First-principles data

crystal; symmetry; case; functional; remark; electron affinity (EA) [eV]
SrLiP; #194; (11-20) face, 6.5-Å-thick slab; r2SCAN meta-GGA; -; 2.66
PbIn2F4; -; atomically thin sheet; HISS; -; 2.32
In5N2As2Sb; R3m; (11-20) surface, 8.0 Å film; r2SCAN meta-GGA; -; 4.51
ScOI; -; Br_I (2-fold site) in a sheet, dopant: Br, 25%; vdW-DF-cx; doubtful; 3.99